| compound | symmetry | theory | remark | electron effective mass m* [m_0] |
|---|---|---|---|---|
| Zn2MgS2Te | Imm2 | r2SCAN+D4 | - | 0.20 |
| GeBiTe3 | P-31m | LDA | doubtful: the gap is so narrow that the bands may be inverted | 0.07 |
| ordered Mg0.2Zn0.8Se | I-4 | BEEF-vdW | - | 0.12 |
| ordered Al1.5In0.5Ge2O7 | R-3m | PBEsol | - | 0.25 |
| HfZr2S3Se3 | R3 | r2SCAN+D3(BJ) | - | 0.61 |
| ordered Sc2Mo0.5W0.5O6 | Amm2 | LDA | - | 2.20 |
| ordered TiMnCoSn0.75Ge0.25 | P-43m | r2SCAN+rVV10 | doubtful: the gap is so narrow that the bands may be inverted | 2.16 |
| Ga2CuAgTeSe3 | P1 | r2SCAN | - | 0.08 |